Relaxed structures from a DFT study of these cases:
- an N vacancy with added H near the interface of Si3N4 on the polar faces of GaN
- an N vacancy near the interface of Si3N4 on the polar faces of GaN

They can include metastable forms and reference structures, such as a clean host or a free molecule. Learned potentials proposed many of the starting structures, and made any amorphous part.

A periodic cell (Ga75H22N145Si50, charge -2), relaxed in r2SCAN:
292
Lattice="11.4786 0 0 -0.4415 11.4701 0 -0.2932 -0.2245 23.9293" pbc="T T T"
H 7.234 10.285 0.011
N 10.164 1.214 0.438
N 0.035 6.608 0.542
N 9.183 4.385 0.677
N 1.688 0.406 0.819
N 6.992 1.941 0.784
N 3.84 2.691 0.842
N 0.767 3.543 0.833
N 6.134 4.957 0.767
N 3.064 5.749 0.85
N 2.17 8.834 0.82
N 10.539 9.613 0.772
N 4.301 11.071 0.78
N 8.301 7.331 0.914
N 5.259 8.055 0.882
N 7.416 10.383 0.998
Ga 8.736 2.474 1.255
Ga 10.133 7.817 1.344
Ga 9.231 10.948 1.315
Ga 0.408 1.65 1.359
Ga 5.695 3.146 1.415
Ga 10.95 4.844 1.416
Ga 4.753 6.238 1.423
Ga 1.793 7.005 1.36
Ga 0.843 10.159 1.383
Ga 6.529 0.251 1.453
Ga 3.366 0.877 1.461
Ga 2.587 4.064 1.471
Ga 7.847 5.535 1.46
Ga 6.994 8.593 1.544
Ga 3.916 9.316 1.495
N 0.358 1.697 3.33
N 8.794 2.468 3.26
N 10.968 4.782 3.323
N 1.707 7.058 3.333
N 10.107 7.806 3.294
N 0.814 10.086 3.347
N 9.215 10.903 3.286
N 6.529 0.163 3.396
N 3.464 0.911 3.406
N 5.652 3.224 3.368
N 2.572 3.967 3.403
N 7.874 5.507 3.366
N 4.821 6.285 3.382
N 6.997 8.581 3.439
N 3.91 9.329 3.41
Ga 1.675 0.403 4.014
Ga 10.089 1.2 3.995
Ga 7.011 1.96 3.973
Ga 3.899 2.695 4.04
Ga 0.806 3.463 4.002
Ga 9.209 4.23 3.986
Ga 6.106 4.993 4.032
Ga 3.032 5.77 3.99
Ga -0.038 6.552 3.987
Ga 8.339 7.297 3.999
Ga 2.119 8.83 4.032
Ga 10.529 9.61 3.972
Ga 7.45 10.387 4.016
Ga 5.236 8.052 4.074
Ga 4.34 11.123 4.065
N 10.087 1.179 5.945
N 7.004 1.944 5.928
N 0.818 3.441 5.946
N 9.214 4.228 5.923
N 3.037 5.753 5.939
N -0.032 6.5 5.904
N 8.324 7.289 5.91
N 10.513 9.591 5.914
N 1.671 0.386 5.979
N 3.897 2.689 5.981
N 6.121 4.987 5.962
N 5.239 8.058 5.999
N 2.124 8.837 5.973
N 7.441 10.363 5.954
N 4.335 11.118 5.996
Ga 10.101 7.778 6.519
Ga 6.554 0.163 6.616
Ga 3.43 0.91 6.644
Ga 0.369 1.67 6.649
Ga 8.759 2.449 6.601
Ga 5.671 3.201 6.608
Ga 2.577 3.975 6.612
Ga 10.986 4.723 6.578
Ga 7.893 5.522 6.596
Ga 4.796 6.26 6.614
Ga 1.725 7.036 6.582
Ga 7.032 8.567 6.633
Ga 3.898 9.329 6.631
Ga 9.202 10.863 6.615
Ga 0.771 10.077 6.676
N 10.135 7.698 8.382
N 8.75 2.448 8.541
N 5.649 3.195 8.545
N 11.009 4.693 8.515
N 7.892 5.52 8.51
N 4.804 6.252 8.545
N 1.759 7.032 8.509
N 9.187 10.865 8.545
N 6.524 0.166 8.556
N 3.404 0.903 8.589
N 0.373 1.656 8.613
N 2.575 3.971 8.562
N 7.048 8.569 8.564
N 3.898 9.319 8.557
N 0.721 10.037 8.659
Ga 9.208 4.259 9.132
Ga -0.017 6.511 9.052
Ga 10.06 1.159 9.228
Ga 6.981 1.944 9.204
Ga 3.882 2.693 9.226
Ga 6.147 4.982 9.171
Ga 3.04 5.755 9.207
Ga 5.276 8.047 9.157
Ga 2.133 8.807 9.243
Ga 7.433 10.373 9.243
Ga 4.307 11.106 9.197
Ga 1.656 0.341 9.323
Ga 0.835 3.438 9.256
Ga 10.332 9.427 9.269
Ga 8.434 7.315 9.38
N 9.271 8.538 10.72
N 0.079 6.497 10.976
N 9.196 4.368 11.052
N 6.125 4.947 11.106
N 3.044 5.772 11.15
N 5.358 8.04 11.078
N 4.232 11.101 11.134
N 10.008 1.268 11.155
N 6.963 1.983 11.166
N 3.872 2.723 11.177
H 10.796 7.144 11.223
N 2.288 8.781 11.174
N 7.293 10.495 11.167
N 1.692 0.372 11.295
N 0.833 3.47 11.252
Ga 10.968 4.808 11.649
Ga 7.864 5.814 11.584
Ga 7.26 8.572 11.595
Ga 8.734 2.61 11.71
Ga 4.85 6.259 11.686
Ga 4.043 9.257 11.735
Ga 6.401 0.198 11.75
Ga 5.64 3.228 11.768
Ga 1.741 7.048 11.82
Ga 3.443 0.948 11.874
Ga 0.31 1.641 11.871
Ga 2.605 4.034 11.918
Ga 1.032 9.99 12.094
Ga 8.948 11.101 12.064
Ga 10.293 9.216 12.28
H 0.175 1.544 13.42
H 3.765 1.181 13.476
N 7.056 8.337 13.547
N 6.042 0.08 13.597
N 8.89 3.009 13.573
N 10.819 5.239 13.569
N 8.13 5.863 13.573
N 5.044 6.131 13.598
N 1.456 7.169 13.745
N 10.066 7.894 13.656
N 4.135 8.69 13.748
N 2.952 4.302 13.804
N 5.542 3.183 13.851
H 0 4.579 14.004
Si 9.152 4.639 14.041
N 8.903 0.17 14.083
H 6.523 3.403 14.06
Si 8.462 7.484 14.108
H 4.327 9.64 14.103
N 1.759 9.87 14.069
Si -0.176 6.885 14.234
Si 5.574 7.641 14.151
Si 4.563 4.69 14.341
H 0.438 2.687 14.438
Si 2.468 8.355 14.501
H 9.229 11.097 14.504
Si 5.482 1.4 14.589
Si 6.874 11.298 14.695
Si 8.738 1.826 14.793
N 0.556 3.415 15.153
Si 2.182 3.917 15.263
Si 0.944 10.616 15.283
N 7.134 1.495 15.361
N 1.505 0.833 15.532
N 9.219 4.387 15.721
N 10.697 10.645 15.683
N 8.492 7.904 15.848
N 3.375 2.741 15.857
N 5.732 7.67 15.888
N 6.559 10.214 15.948
N 4.609 0.459 15.957
N 10.065 1.882 15.952
N -0.362 6.804 16.009
N 4.71 4.843 16.087
Si 10.613 3.497 16.161
N 2.841 8.026 16.198
Si -0.131 0.818 16.267
Si 2.999 1.187 16.311
H 9.062 5.172 16.338
N 1.96 5.258 16.407
Si 7.059 8.625 16.425
Si 9.825 7.607 16.878
Si 4.419 7.928 16.901
N 1.317 10.053 16.943
Si 5.243 10.874 16.94
H 6.39 2.055 17.05
Si 4.542 3.354 16.986
Si 0.508 5.768 17.146
Si 3.458 5.408 17.2
Si -0.343 10.213 17.305
N 11.072 4.228 17.613
Si 2.534 9.155 17.611
N 4.267 9.566 17.566
N 5.691 2.371 17.738
H 6.819 6.055 17.826
N 10.326 8.925 17.947
N -0.156 0.329 18.005
N 2.565 1.378 17.952
N 9.407 6.456 18.079
N 4.101 6.696 18.109
N 6.863 0.132 18.19
N 3.501 4.017 18.207
N 7.101 8.78 18.15
H 1.985 0.653 18.345
H 8.768 2.142 18.618
N 0.618 6.749 18.597
Si 7.938 6.002 18.778
Si 2.67 2.752 18.946
Si 7.379 10.368 18.883
Si 10.066 3.893 19.046
N 9.639 2.212 19.141
Si 5.928 1.284 19.153
N 8.356 4.435 19.327
Si 10.363 0.689 19.42
Si 10.573 6.519 19.363
N 2.124 8.839 19.353
N 8.985 10.673 19.516
Si 10.121 9.298 19.642
Si 6.511 8.131 19.71
Si 4.288 6.278 19.826
N 4.981 -0.056 19.956
N 1.29 3.032 19.971
Si 1.613 7.265 19.952
N 3.799 2.315 20.144
N 10.926 4.984 20.078
N 5.435 4.904 20.181
N 7.506 6.864 20.238
N 2.575 5.86 20.282
N 9.909 7.772 20.321
N 4.908 7.924 20.282
N 6.643 9.757 20.318
N 6.402 2.48 20.376
Si 7.117 4.048 20.431
N 2.148 0.315 20.516
Si 1.12 4.655 20.615
N -0.018 9.886 20.605
Si 1.727 10.059 20.587
Si 3.779 0.748 20.797
Si 4.9 3.369 20.765
Si 4.788 9.738 20.803
N 10.994 0.932 21.138
Si 1.134 1.595 21.054
H -0.377 10.701 21.118
Si 8.7 7.37 21.465
H 0.169 8.226 21.534
N 0.709 7.362 21.577
N 3.145 9.869 21.682
Si 7.265 10.092 21.915
N 8.366 0.282 22.147
N 7.369 4.301 22.173
N 0.774 4.822 22.324
N 8.209 8.743 22.317
N 4.522 3.63 22.425
N 9.548 6.021 22.363
N 5.536 10.146 22.405
H 7.571 0.814 22.523
N 4.084 0.931 22.475
Si 9.809 1.25 22.502
N 1.683 2.294 22.537
N 10.127 3.026 22.518
H 5.503 6.11 22.578
Si -0.162 6.229 22.654
Si 8.973 4.387 22.836
Si 0.387 3.341 23.044
Si 5.793 4.71 22.952
Si 4.053 10.818 22.962
Si 3.433 2.394 23.052
H 1.938 8.611 23.727
H 10.171 9.375 23.681
H 7.956 7.249 23.832
H 4.994 7.878 23.792

A periodic cell (Ga75H22N145Si50, charge -1, net moment 1 μB), relaxed in r2SCAN:
292
Lattice="11.4786 0 0 -0.4415 11.4701 0 -0.2932 -0.2245 23.9293" pbc="T T T"
H 7.229 10.303 0.015
N 10.165 1.224 0.442
N 0.035 6.618 0.545
N 9.186 4.394 0.684
N 1.691 0.422 0.826
N 6.996 1.956 0.789
N 3.842 2.705 0.844
N 0.767 3.555 0.838
N 6.136 4.969 0.769
N 2.172 8.846 0.819
N 10.541 9.625 0.771
N 4.306 11.084 0.784
N 3.063 5.761 0.851
N 8.303 7.343 0.919
N 5.262 8.067 0.883
N 7.417 10.396 1.001
Ga 8.739 2.487 1.258
Ga 10.135 7.829 1.342
Ga 9.234 10.961 1.31
Ga 0.409 1.665 1.361
Ga 5.696 3.159 1.415
Ga 10.952 4.859 1.42
Ga 4.753 6.25 1.418
Ga 1.794 7.018 1.359
Ga 0.846 10.172 1.378
Ga 6.532 0.266 1.454
Ga 3.372 0.891 1.46
Ga 2.588 4.077 1.472
Ga 7.849 5.547 1.461
Ga 6.996 8.606 1.545
Ga 3.919 9.329 1.49
N 0.36 1.722 3.332
N 8.798 2.486 3.267
N 10.97 4.806 3.331
N 1.704 7.074 3.335
N 10.107 7.825 3.296
N 0.819 10.107 3.345
N 9.221 10.922 3.283
N 6.534 0.184 3.399
N 3.474 0.932 3.405
N 5.656 3.242 3.37
N 2.574 3.987 3.408
N 7.875 5.525 3.372
N 4.818 6.301 3.381
N 6.998 8.6 3.443
N 3.912 9.351 3.405
Ga 1.683 0.43 3.997
Ga 10.095 1.217 3.994
Ga 7.015 1.98 3.972
Ga 3.903 2.716 4.038
Ga 0.807 3.487 4.004
Ga 9.214 4.248 3.986
Ga 6.103 5.012 4.026
Ga 3.028 5.792 3.991
Ga -0.04 6.577 3.993
Ga 8.341 7.315 3.995
Ga 2.124 8.847 4.02
Ga 10.534 9.63 3.962
Ga 7.457 10.411 4.003
Ga 5.229 8.07 4.059
Ga 4.345 11.142 4.062
N 10.097 1.198 5.948
N 7.012 1.969 5.934
N 9.219 4.248 5.931
N 3.028 5.784 5.948
N -0.043 6.54 5.921
N 8.319 7.312 5.917
N 10.528 9.615 5.907
N 7.454 10.395 5.945
N 1.687 0.431 5.96
N 3.904 2.72 5.983
N 0.816 3.481 5.953
N 6.113 5.009 5.962
N 5.223 8.079 5.987
N 2.132 8.857 5.96
N 4.345 11.141 5.999
Ga 10.098 7.82 6.522
Ga 6.565 0.187 6.61
Ga 3.444 0.94 6.636
Ga 0.38 1.703 6.638
Ga 8.771 2.464 6.6
Ga 5.676 3.221 6.607
Ga 2.579 4.004 6.61
Ga 10.987 4.763 6.591
Ga 7.886 5.528 6.565
Ga 4.788 6.284 6.608
Ga 1.716 7.069 6.594
Ga 7.006 8.607 6.576
Ga 3.892 9.355 6.625
Ga 0.799 10.121 6.629
Ga 9.221 10.879 6.61
N 10.089 7.769 8.408
N 8.771 2.461 8.546
N 11.002 4.751 8.537
N 7.878 5.525 8.498
N 1.727 7.078 8.53
N 7.002 8.613 8.51
N 6.554 0.181 8.561
N 3.441 0.943 8.586
N 0.392 1.699 8.601
N 5.669 3.216 8.555
N 2.583 4.004 8.563
N 4.795 6.277 8.55
N 3.891 9.347 8.559
N 0.793 10.112 8.584
N 9.229 10.862 8.55
Ga 9.215 4.267 9.134
Ga -0.049 6.571 9.117
Ga 8.34 7.326 9.099
Ga 5.243 8.077 9.149
Ga 10.095 1.167 9.223
Ga 7.004 1.959 9.206
Ga 3.896 2.729 9.225
Ga 6.132 5.001 9.165
Ga 3.017 5.793 9.207
Ga 7.465 10.386 9.214
Ga 4.33 11.13 9.192
Ga 1.693 0.399 9.301
Ga 0.838 3.484 9.251
Ga 2.122 8.858 9.252
Ga 10.505 9.511 9.272
N -0.043 6.662 11.042
N 8.381 7.399 11.017
N 9.216 4.327 11.063
N 6.168 4.999 11.116
N 5.267 8.054 11.083
N 4.295 11.108 11.132
N 10.079 1.203 11.153
N 7.007 1.97 11.173
N 3.906 2.764 11.182
N 0.832 3.54 11.242
N 3.022 5.811 11.153
N 2.17 8.861 11.202
N 7.431 10.42 11.158
N 1.725 0.432 11.276
Ga 10.198 8.239 11.417
Ga 10.973 4.906 11.624
Ga 6.507 0.158 11.741
Ga 8.803 2.532 11.723
Ga 7.919 5.655 11.682
Ga 4.818 6.265 11.705
Ga 7.036 8.616 11.678
Ga 5.685 3.233 11.774
Ga 1.686 7.09 11.799
Ga 3.945 9.291 11.752
Ga 3.495 0.963 11.851
Ga 0.352 1.701 11.859
Ga 2.605 4.062 11.919
Ga 9.266 10.889 12.025
Ga 0.833 10.101 12.154
H 0.233 1.61 13.407
H 3.862 1.183 13.474
N 6.088 0.02 13.574
N 8.932 2.983 13.581
N 10.814 5.247 13.579
N 8.159 5.837 13.612
N 5.038 6.111 13.609
N 10.054 7.902 13.584
N 6.993 8.303 13.586
N 5.56 3.171 13.848
N 2.95 4.291 13.805
N 1.452 7.16 13.755
N 4.104 8.679 13.768
H 10.252 8.863 13.883
H 0.01 4.579 13.994
N 8.953 0.109 14.097
H 6.532 3.388 14.094
Si 9.174 4.6 14.081
Si 8.387 7.456 14.128
H 4.31 9.626 14.126
N 1.718 9.845 14.093
Si 5.518 7.619 14.198
Si 4.56 4.662 14.35
Si -0.136 6.825 14.263
H 0.435 2.69 14.435
Si 5.494 1.35 14.55
Si 2.451 8.351 14.527
H 9.272 11.064 14.564
Si 6.912 11.263 14.688
Si 8.769 1.774 14.784
N 0.548 3.424 15.147
N 7.154 1.462 15.327
Si 2.179 3.909 15.267
Si 0.951 10.611 15.318
N 1.502 0.827 15.543
N 10.705 10.618 15.708
N 9.225 4.365 15.751
N 8.508 7.926 15.829
N 4.614 0.441 15.935
N 3.369 2.736 15.856
N 5.726 7.65 15.919
N 10.078 1.863 15.961
N -0.368 6.815 16.01
N 6.56 10.197 15.95
N 4.711 4.832 16.091
Si 10.624 3.476 16.18
N 2.834 8.02 16.219
Si -0.127 0.802 16.289
Si 3.007 1.181 16.31
H 9.072 5.152 16.367
N 1.96 5.258 16.407
Si 7.052 8.621 16.437
Si 9.821 7.609 16.899
Si 4.411 7.92 16.929
Si 5.248 10.869 16.939
H 6.39 2.041 17.045
Si 4.54 3.341 16.988
N 1.326 10.058 16.974
Si 3.459 5.398 17.207
Si 0.513 5.761 17.161
Si -0.333 10.206 17.339
N 11.081 4.225 17.622
Si 2.538 9.154 17.638
N 4.271 9.562 17.576
N 5.69 2.354 17.731
H 6.819 6.046 17.832
N -0.151 0.322 18.021
N 2.583 1.366 17.954
N 10.323 8.919 17.961
N 9.402 6.449 18.079
N 4.097 6.684 18.122
N 6.864 0.123 18.188
N 3.5 4.006 18.207
N 7.113 8.768 18.156
H 2.031 0.627 18.362
H 8.764 2.14 18.636
N 0.616 6.75 18.599
Si 7.934 5.994 18.789
Si 7.38 10.363 18.889
Si 2.672 2.743 18.951
N 9.644 2.208 19.142
Si 10.069 3.887 19.059
Si 5.927 1.276 19.155
N 8.361 4.43 19.334
Si 10.364 0.686 19.434
Si 10.572 6.515 19.37
N 2.126 8.834 19.369
N 8.984 10.67 19.523
Si 6.511 8.125 19.721
Si 10.117 9.295 19.663
Si 4.289 6.27 19.839
N 4.982 -0.061 19.959
N 1.29 3.027 19.973
Si 1.613 7.26 19.963
N 3.801 2.311 20.147
N 10.93 4.983 20.082
N 5.437 4.898 20.181
N 7.506 6.857 20.245
N 2.573 5.852 20.287
N 9.906 7.765 20.326
N 4.908 7.919 20.288
N 6.643 9.752 20.321
N 6.404 2.474 20.374
Si 7.12 4.04 20.438
N 2.148 0.312 20.522
Si 1.125 4.65 20.622
N -0.02 9.883 20.617
Si 1.728 10.056 20.602
Si 3.78 0.744 20.803
Si 4.902 3.364 20.768
Si 4.788 9.736 20.811
N 10.995 0.93 21.146
Si 1.136 1.593 21.061
H -0.376 10.704 21.125
Si 8.699 7.364 21.474
H 0.171 8.227 21.538
N 0.709 7.361 21.578
N 3.147 9.87 21.692
Si 7.267 10.092 21.92
N 8.368 0.282 22.15
N 7.371 4.298 22.177
N 0.774 4.823 22.328
N 8.21 8.741 22.319
N 4.525 3.633 22.426
N 9.549 6.02 22.367
N 5.539 10.147 22.41
H 7.571 0.815 22.521
N 4.086 0.936 22.479
Si 9.809 1.253 22.509
N 1.684 2.298 22.542
N 10.127 3.028 22.521
H 5.507 6.114 22.574
Si -0.162 6.23 22.659
Si 8.974 4.388 22.841
Si 0.387 3.344 23.049
Si 5.794 4.715 22.952
Si 4.058 10.824 22.967
Si 3.435 2.4 23.054
H 1.94 8.621 23.727
H 10.175 9.385 23.68
H 7.955 7.262 23.837
H 4.999 7.891 23.792

A periodic cell (Ga75H22N145Si50), relaxed in r2SCAN:
292
Lattice="11.4786 0 0 -0.4415 11.4701 0 -0.2932 -0.2245 23.9293" pbc="T T T"
H 7.236 10.298 0.021
N 10.167 1.223 0.445
N 0.037 6.619 0.546
N 9.187 4.394 0.687
N 1.694 0.421 0.834
N 6.998 1.954 0.796
N 3.845 2.703 0.847
N 0.77 3.555 0.84
N 6.136 4.969 0.772
N 2.174 8.846 0.826
N 10.543 9.624 0.778
N 4.308 11.083 0.787
N 3.065 5.762 0.859
N 8.305 7.343 0.925
N 5.264 8.067 0.891
N 7.42 10.395 1.008
Ga 8.741 2.486 1.258
Ga 10.137 7.828 1.344
Ga 9.236 10.96 1.314
Ga 0.411 1.665 1.362
Ga 5.698 3.158 1.417
Ga 10.954 4.859 1.419
Ga 4.756 6.251 1.42
Ga 1.794 7.018 1.361
Ga 0.848 10.171 1.382
Ga 6.534 0.264 1.457
Ga 3.376 0.89 1.463
Ga 2.59 4.075 1.472
Ga 7.85 5.547 1.462
Ga 3.921 9.329 1.496
Ga 6.998 8.605 1.552
N 0.363 1.719 3.337
N 8.801 2.482 3.272
N 10.972 4.805 3.334
N 1.705 7.074 3.341
N 10.108 7.823 3.303
N 9.224 10.92 3.29
N 6.537 0.18 3.407
N 3.478 0.929 3.412
N 5.659 3.239 3.375
N 2.578 3.986 3.412
N 7.876 5.524 3.377
N 4.82 6.302 3.388
N 3.913 9.35 3.414
N 0.82 10.105 3.353
N 7 8.599 3.454
Ga 1.686 0.428 3.996
Ga 10.098 1.214 3.995
Ga 7.018 1.976 3.973
Ga 3.906 2.714 4.037
Ga 0.811 3.486 3.999
Ga 9.215 4.244 3.981
Ga 6.103 5.009 4.023
Ga 3.03 5.791 3.989
Ga -0.038 6.575 3.994
Ga 8.343 7.313 3.998
Ga 2.125 8.846 4.022
Ga 10.535 9.627 3.964
Ga 7.461 10.41 4.008
Ga 5.231 8.069 4.064
Ga 4.35 11.14 4.069
N 7.015 1.96 5.943
N 9.22 4.242 5.93
N -0.043 6.538 5.928
N 8.318 7.31 5.928
N 10.529 9.61 5.916
N 1.692 0.426 5.967
N 10.103 1.192 5.957
N 3.907 2.716 5.987
N 0.821 3.478 5.953
N 6.111 5.004 5.963
N 3.03 5.786 5.951
N 5.224 8.081 5.999
N 2.131 8.858 5.969
N 7.462 10.392 5.957
N 4.353 11.138 6.014
Ga 10.097 7.817 6.523
Ga 6.574 0.18 6.62
Ga 3.449 0.938 6.635
Ga 0.387 1.702 6.631
Ga 8.775 2.458 6.595
Ga 5.679 3.216 6.602
Ga 2.584 4.003 6.603
Ga 10.988 4.756 6.578
Ga 7.884 5.519 6.554
Ga 4.791 6.282 6.605
Ga 1.719 7.069 6.591
Ga 7.006 8.609 6.579
Ga 3.889 9.352 6.631
Ga 0.797 10.12 6.629
Ga 9.229 10.874 6.615
N 10.084 7.762 8.421
N 8.779 2.452 8.548
N 11.004 4.74 8.528
N 7.874 5.51 8.49
N 1.727 7.083 8.536
N 7 8.619 8.526
N 6.574 0.163 8.587
N 3.449 0.938 8.592
N 0.404 1.701 8.603
N 5.674 3.207 8.555
N 2.591 4.008 8.562
N 4.799 6.277 8.554
N 3.877 9.344 8.576
N 0.779 10.113 8.599
N 9.249 10.856 8.569
Ga 9.216 4.261 9.121
Ga -0.043 6.551 9.091
Ga 8.318 7.306 9.073
Ga 5.235 8.079 9.147
Ga 10.11 1.171 9.215
Ga 7.011 1.954 9.203
Ga 3.901 2.73 9.22
Ga 0.848 3.487 9.236
Ga 6.128 4.992 9.159
Ga 3.021 5.796 9.201
Ga 7.498 10.381 9.237
Ga 4.339 11.126 9.193
Ga 1.701 0.402 9.292
Ga 2.103 8.865 9.258
Ga 10.504 9.497 9.277
N -0.042 6.628 11.025
N 8.338 7.365 11
N 9.215 4.327 11.053
N 6.156 4.991 11.114
N 5.243 8.075 11.088
N 4.331 11.101 11.135
N 10.111 1.241 11.152
N 7.019 1.96 11.173
N 3.913 2.772 11.178
N 0.852 3.557 11.231
N 3.019 5.836 11.15
N 2.068 8.912 11.236
N 7.567 10.407 11.219
N 1.748 0.459 11.277
Ga 10.141 8.072 11.356
Ga 10.972 4.883 11.625
Ga 6.558 0.141 11.745
Ga 8.804 2.545 11.712
Ga 7.899 5.627 11.684
Ga 4.817 6.27 11.705
Ga 7.025 8.611 11.682
Ga 5.69 3.223 11.777
Ga 1.672 7.093 11.799
Ga 3.906 9.305 11.757
Ga 3.534 0.975 11.853
Ga 0.386 1.751 11.856
Ga 2.62 4.079 11.919
Ga 9.376 11.005 12.08
Ga 0.835 10.235 12.2
H 0.259 1.618 13.399
H 3.846 1.16 13.462
N 10.039 7.901 13.546
N 6.115 0.017 13.569
N 8.949 2.978 13.569
N 10.81 5.246 13.572
N 8.154 5.829 13.607
N 5.035 6.115 13.606
N 6.984 8.3 13.582
N 1.435 7.158 13.744
N 2.957 4.296 13.801
N 4.079 8.692 13.761
N 5.574 3.162 13.856
H 10.243 8.858 13.854
H 0.006 4.581 13.999
N 9.002 0.076 14.062
H 6.545 3.39 14.097
Si 9.175 4.596 14.08
Si 8.372 7.446 14.128
H 4.291 9.634 14.13
N 1.639 9.838 14.057
Si 5.504 7.625 14.196
Si -0.149 6.821 14.259
H 0.441 2.694 14.435
Si 4.565 4.664 14.354
Si 2.426 8.351 14.517
Si 5.54 1.348 14.56
H 9.299 11.058 14.608
Si 6.942 11.244 14.675
Si 8.8 1.77 14.769
N 0.549 3.435 15.139
N 7.2 1.443 15.316
Si 2.181 3.917 15.265
Si 0.929 10.619 15.319
N 1.508 0.829 15.537
N 9.223 4.362 15.746
N 10.691 10.633 15.712
N 8.506 7.922 15.82
N 4.633 0.451 15.919
N 10.092 1.864 15.949
N 3.37 2.745 15.85
N 5.718 7.66 15.911
N 6.58 10.197 15.945
N -0.376 6.819 15.999
N 4.715 4.838 16.09
Si 10.627 3.481 16.179
N 2.824 8.04 16.2
Si -0.116 0.813 16.305
Si 3.017 1.188 16.301
H 9.06 5.143 16.368
N 1.961 5.269 16.398
Si 7.052 8.618 16.439
Si 9.816 7.609 16.9
Si 4.401 7.928 16.921
Si 5.261 10.874 16.937
Si 4.542 3.346 16.987
N 1.315 10.053 16.956
H 6.408 2.056 17.058
Si 3.457 5.401 17.207
Si 0.513 5.766 17.158
Si -0.343 10.21 17.343
N 11.084 4.229 17.618
Si 2.532 9.164 17.636
N 4.266 9.573 17.559
N 5.691 2.359 17.727
H 6.819 6.046 17.83
N 2.594 1.364 17.945
N -0.144 0.328 18.026
N 10.314 8.921 17.957
N 9.401 6.447 18.075
N 4.086 6.695 18.113
N 6.861 0.126 18.185
N 3.497 4.008 18.201
N 7.111 8.769 18.154
H 2.061 0.618 18.364
N 0.613 6.758 18.589
H 8.748 2.146 18.669
Si 7.933 5.994 18.79
Si 2.676 2.741 18.949
Si 7.38 10.365 18.889
N 9.649 2.212 19.137
Si 10.07 3.89 19.059
Si 5.921 1.278 19.159
N 8.363 4.431 19.334
Si 10.365 0.69 19.441
Si 10.572 6.517 19.369
N 2.122 8.841 19.361
N 8.985 10.674 19.518
Si 6.511 8.126 19.723
Si 10.113 9.296 19.664
Si 4.287 6.273 19.836
N 4.982 -0.063 19.957
N 1.296 3.027 19.971
Si 1.611 7.264 19.958
N 3.813 2.306 20.136
N 10.935 4.985 20.078
N 5.435 4.9 20.175
N 7.506 6.858 20.244
N 2.571 5.856 20.278
N 9.904 7.766 20.322
N 4.905 7.922 20.281
N 6.645 9.753 20.32
N 6.408 2.476 20.373
Si 7.122 4.042 20.44
N 2.15 0.315 20.517
Si 1.128 4.651 20.622
N -0.021 9.886 20.612
Si 1.727 10.06 20.602
Si 3.782 0.742 20.804
Si 4.904 3.366 20.768
Si 4.788 9.736 20.812
N 10.997 0.931 21.147
Si 1.138 1.595 21.062
H -0.378 10.704 21.123
Si 8.699 7.364 21.476
H 0.17 8.228 21.534
N 0.709 7.363 21.572
N 3.146 9.872 21.69
Si 7.267 10.093 21.922
N 8.369 0.283 22.151
N 7.371 4.3 22.178
N 0.777 4.824 22.327
N 8.212 8.742 22.319
N 4.525 3.633 22.424
N 9.551 6.02 22.367
N 5.538 10.146 22.409
H 7.57 0.818 22.514
N 4.087 0.935 22.48
Si 9.809 1.254 22.512
N 1.685 2.298 22.542
N 10.129 3.029 22.523
H 5.505 6.115 22.576
Si -0.16 6.231 22.658
Si 8.975 4.388 22.843
Si 0.389 3.345 23.05
Si 5.794 4.716 22.955
Si 4.059 10.824 22.969
Si 3.437 2.4 23.057
H 1.944 8.622 23.734
H 10.178 9.385 23.686
H 7.955 7.264 23.843
H 5.003 7.893 23.801
